Compound; Symmetry; Case; Theory; Remark; Result
the gas-phase dissociative electron attachment e⁻ + GaH2F → GaH2⁻ + F; -; -; r2SCAN-D4//ωB97X-D3(BJ); not checked against measurements; 0 K thermochemical limit for the reaction 4.52 eV
hafnium-doped R3m InGaZnO4 with a dopant concentration of 3.1×10²¹ cm⁻³ (25% of the gallium sites); -; crystal with separate Ga and Zn layers, neutral dopants in a periodic supercell, undoped r2SCAN lattice parameters, without SOC; r²SCAN; the same calculation in HSE06 missed its lab check; "calculated energy gap change of the dopant-free host with an equal number of excess electrons in a homogeneous neutralizing background -0.003 eV; increase in the optical gap ΔEg,opt (undoped host, equal electron density in jellium) 1.999 eV; optical effective mass of the undoped host with the same number of electrons added in a jellium background 0.656 m₀; unscreened plasma energy ħω_p of the undoped host at the same electron density in jellium 2.54 eV"
a single Ir adatom at a close-packed step of W(110); -; -; transition-state theory on r2SCAN+rVV10; "this method missed its lab check on barriers; the slab's magnetism may be an artefact"; "step-down hop rate per path at 25 °C 2.5e-10 s⁻¹; step-down hop rate per path at 100 °C 5.6e-06 s⁻¹; step-down hop rate per path at 250 °C 0.51 s⁻¹; step-down hop rate per path at 400 °C 280 s⁻¹"
an isolated pair of neutral Te and I atoms; -; lowest electronic state found, head-on collision, by centre-of-mass energy; scalar-relativistic PBE0; not checked against measurements; "classical turning point at 1 eV 2.133 Å; classical turning point at 3 eV 2.042 Å; classical turning point at 10 eV 1.855 Å; classical turning point at 30 eV 1.612 Å; classical turning point at 100 eV 1.295 Å; classical turning point at 300 eV 1.018 Å"
Al3Ru2; I4/mmm, no. 139; Al excess of 0.2 at.%; PBEsol + transition-state theory with r2SCAN vibrations; "the same calculation in r2SCAN missed its lab check on diffusion in compounds; uses lower magnetic states in which it wasn't relaxed; a lower path may exist"; "local Arrhenius slope −kB ∂ln D/∂(1/T) at 300 °C for net-transport, non-tracer D of Ru within the basal plane 3.07 eV; log10 D of Ru (D in cm²/s, net transport, not tracer) at 100 °C, perpendicular to the c axis -46.2; log10 D of Ru (D in cm²/s, net transport, not tracer) at 300 °C, perpendicular to the c axis -31.9; log10 D of Ru (D in cm²/s, net transport, not tracer) at 400 °C, perpendicular to the c axis -27.9"
aqueous conversion of [Zn(N2H4)(H2O)5]²⁺ (octahedral, singlet, ligand bound by 1 amine N) to [Zn(N2H4)(H2O)4]²⁺ (trigonal bipyramidal, singlet, ligand bound by 1 amine N); -; "balanced by liquid water; ligand, in any protonation state: hydrazine"; LC-ωPBE-D3(BJ)/SMD//B3LYP-D4 with no outer waters; not checked against measurements; standard Gibbs energy change (ΔG°, 25 °C) 2.2 kJ/mol
the aqueous cleavage of the Si-C bond of Si(OH)3-CH3 (a cluster model of a low-k organosilicate) by F⁻ with NH4⁺; -; 3 further explicit waters, etchant at 1 mol/L, its parts already together, an alternative to the lowest path found, dissociative path; ωB97M-V/C-PCM//B3LYP-D4; "this method missed its lab check; rough, as a constrained structure stands in for a saddle"; ΔG‡(25 °C, largest rise from reactants or any earlier minimum) 197.2 kJ/mol
La on Hf's site in a stack of amorphous HfO2 and amorphous SiO2 between TiN(001) electrodes with 1.7 more O per nm²; -; 11.2 Å from the electrode's outer plane at interface 2 (with the amorphous SiO2) and 0.3 Å from the boundary between the oxides, in the amorphous HfO2, at a site bonded to 6 O, 8.6×10¹³ per cm²; r²SCAN; "one site in one model; the charge is unsure"; equilibrium defect charge state at the electrode's Fermi level -1 e
N ingress at the Si-terminated (10-12) face of TaSi2; -; 1.0 × 10¹⁴ N atoms/cm², migration from the most favorable site no deeper than 2.15 Å to the most favorable one 2.15–4.3 Å deep; BEEF-vdW on rescaled rev-vdW-DF2 geometries; "not checked against measurements; the saddle leads to a state with a displaced host atom"; overall activation energy (no ZPE) 1.38 eV
gas-phase ion-pair formation e⁻ + Ta(NtBu)(OH) → Ta(NtBu)⁺ + OH⁻ + e⁻; -; -; ωB97M-V//ωB97X-D3(BJ); "not checked against measurements; spin-contaminated; a ground state's spin is unsure"; 0 K thermochemical limit for the reaction 10.30 eV
In2O3 (Ia-3) with Mo on 6.25% of the In sites (1.9×10²¹ cm⁻³); -; periodic array of neutral dopants, site beside 6 O, at the undoped r2SCAN lattice, site symmetry -3, no spin-orbit coupling; HSE06 on r2SCAN geometries; "not checked against measurements; another form is close in energy, and other methods may prefer it; the conduction band edge is ill-defined"; "doping-induced shift of the lowest majority-spin CBM sublevel -0.264 eV; spectral weight of the lowest CBM-derived majority-spin level 20 %; doping-induced conduction band edge shift ΔEc for the second split level from the bottom (majority spin) 0.248 eV; spectral weight of the second-lowest level into which the conduction band edge splits (majority spin) 77 %"
H3PO4-assisted hydrolysis of the Si–N bond in the silicon nitride cluster model Si(NH2)F2-NH2 in aqueous solution; -; associative pathway, 3 additional explicit waters, etchant concentration 1 mol/L; ωB97M-V/SMD//B3LYP-D4; this method missed its lab check; "electronic energy change from the isolated reactants to intermediate 3 (adduct) -168.7 kJ/mol; relative electronic energy of the H-transfer transition state TS4 (separated reactants as zero) -162.6 kJ/mol; IM4 adduct electronic energy relative to the sum of the isolated reactant energies -178.8 kJ/mol; electronic energy of the fifth transition state (Si–O bond breaking) relative to the isolated reactants -124.3 kJ/mol; electronic energy of INT5 (adduct) relative to the isolated reactants -133.7 kJ/mol; electronic energy of the sixth transition state relative to the separated reactants (Si-O forms and H transfer) -124.6 kJ/mol"
the reaction CH3CHCH2* → CH3CCH2* + H* on N/Ti-terminated TiN(100); -; -; harmonic transition-state theory on r2SCAN+rVV10//rev-vdW-DF2; the same calculation in rev-vdW-DF2 missed its lab check on barriers; "lg(k_fwd/s⁻¹) at 200 °C -2.0; lg(k_fwd/s⁻¹) at 300 °C 0.5; lg(k_fwd/s⁻¹) at 400 °C 2.2; log10 of the reverse rate coefficient in s⁻¹ per surface site at 300 °C, for unit coverages of the reacting species 6.6; log10 of the reaction probability per incident gas molecule at 300 °C -10.6"
free-standing ZrO2 slab (parent phase: polar orthorhombic Pca21, orientation: (111), cation layers: 5); -; polar c axis, coverage of 5 H2O per 46 Å² on each face; PBEsol on r2SCAN+rVV10 geometries; "not checked against measurements; includes the effect of the field from its faces' net charge"; "surface excess energy per unit area relative to the parent crystal and gaseous H2O at 0 K, averaged over both sides -0.547 J/m2; energy above the monoclinic bulk (space group P21/c), with H2O referenced to the free molecule at 0 K -103.9 meV per cation"
am-InGaZnO4; -; "In atom (with a share of the trapped electrons; neighbours O at 2.12, 2.14 and 2.17 Å; nearest metal Zn at 2.62 Å; 2.55 Å from the defect) at interstitial H (charge -1; as a hydroxyl; nearest metals In at 2.6 Å, Zn at 2.6 Å, Ga at 2.7 Å, Ga at 2.8 Å and In at 3.0 Å)"; r²SCAN; "such values missed their lab check, which had only other elements; a learned potential made the glass; metals trap two of the electrons, and in HSE06 such forms are almost never as stable as charge +1; includes a lasting rearrangement of the glass"; "¹¹⁵In nuclear quadrupole coupling constant (C_Q) -367 MHz; quadrupolar asymmetry parameter ηQ 0.45"
RhSi; Pnma, no. 62; (110) slab, outer planes as cut: Rh2/Si/Si/Rh2 at depths of 0.0/0.5/0.9/1.4 Å, axes: 5.6 × 3.1 × 6.4 Å; optB88-vdW//rev-vdW-DF2; not checked against measurements; work function φ 4.8 eV
gaseous Ta(NEt)(NEtMe)3; -; -; PBE0-D3(BJ); -; "dipole moment 1.53 D; E_HOMO -5.63 eV; calculated HOMO–LUMO gap 5.36 eV; ZPVE 1053.3 kJ/mol; standard molar entropy S°_m(298 K) 684 J/(mol K); ω of the strongest IR band (harmonic) 2980 1/cm"
H interstitial defect near the Al2O3–GaN(0001) interface; -; z = 0.8 Å into the GaN from interface 2, GaN N face (000-1) against Al2O3, coordination 1 N (q = +1) and 3 Al (q = -1); HISS; "one site in one model; a metastable level in HSE06; the H stays a proton, with its electrons on the stack's own atoms; its depth differs with its charge; the same calculation in HSE06 missed its lab check"; 0/-1 CTL relative to the GaN VBM 1.75 eV
Si; -; Sn–N defect pair (Sn_Si–N_i), charge 0, spin 1/2, about Cs symmetry, nucleus: N with 3 Si at 1.73 to 1.76 Å, part of the defect, 1.73 Å from the atom with the most spin; HSE; sensitive to the k-mesh; "isotropic ¹⁴N hfcc 0.92 MHz; axial part b of the ¹⁴N hyperfine interaction (A∥ = a_iso + 2b) 0.63 MHz; CQ(¹⁴N) -2.43 MHz; electric field gradient asymmetry parameter 0.62; site spin magnetisation (Voronoi-cell integration) 0.012 electrons; PAW-sphere p spin population of the atom 0.004 electrons"
single Ti adatom at a close-packed step on the Cu(100) surface; -; -; transition-state theory on RPBE with r2SCAN+rVV10's prefactor; the same calculation in r2SCAN+rVV10 missed its lab check on barriers; "rate constant k(25 °C) per path for hops along the step's lower edge 1.4e+08 s⁻¹; rate constant k(100 °C) per path for hops along the step's lower edge 1e+09 s⁻¹; rate constant k(250 °C) per path for hops along the step's lower edge 9.9e+09 s⁻¹; rate constant k(400 °C) per path for hops along the step's lower edge 3.5e+10 s⁻¹"
O-vacancy center (2 adjacent O exchanged for 2 N) near the interface in model 2 of the all-amorphous SiO2-on-InGaZnO4 heterostructure; -; at a depth of 1.2 Å in amorphous InGaZnO4 from interface 1; HSE; "one site in one model; the glass itself may hold the carrier; includes a wider rearrangement of the stack; this method missed its lab check"; E(+3/+1) − EV, with EV of amorphous InGaZnO4 0.61 eV
gas-phase reaction WF6 + HOSiH2OSiH2OH → W(OSiH2OSiH2OH)F5 + HF; -; "second reactant: a molecular model of a pair of neighbouring silanols; surface modeled: silica"; ωB97X-D3(BJ); -; "distance between the W and F atoms of the reacting bond in the first reactant 1.84 Å; Mayer bond order in reactant 1 of the W–F bond involved in the reaction 1.09; Hirshfeld charge q_W in reactant 1 0.99 e; H-O distance (shorter reacting bond in the second reactant) 0.96 Å; H-O Mayer bond order (shorter reacting bond in the second reactant) 0.94; H-O distance (longer reacting bond in the second reactant) 0.97 Å"
Cu2O(100) with a bridging OH density of 5.6 nm⁻², as a model of the native oxide on Cu; -; reaction O-H* + MoO2Br2 → O-MoO2Br* + HBr, at a gas pressure of 10 Pa, in a 1.43 nm² simulation cell; transition-state theory on r2SCAN+rVV10; "this method missed its lab check on sticking probabilities; an electron probably moves on adsorption; the path was followed in a higher electronic state"; "lg(r_net / s⁻¹) per site, competing pathways excluded, T = 150 °C 3.8; lg(r_net / s⁻¹) per site, competing pathways excluded, T = 250 °C 4.1; lg(r_net / s⁻¹) per site, competing pathways excluded, T = 350 °C 4.0; lg(r_net / s⁻¹) per site, competing pathways excluded, T = 450 °C 3.7"
gaseous Ga(CH2)(CH3)2; -; -; ωB97X-D3(BJ); -; dipole moment 0.10 D